DFT results

Compound; Space group; System; Functional; Remark; Minimum zinc-tellurium bond length at the dislocation core [Å]; Maximum Zn–Te bond length at the dislocation core [Å]
ZnTe (zinc telluride); F-43m; perfect 0° (screw) dislocation, Burgers vector 1/2⟨110⟩, line along ⟨110⟩, core structure: shuffle set, in the middle of a six-membered ring, dipole array with cores 21 Å apart; r²SCAN; not checked against measurements; 2.57; 2.93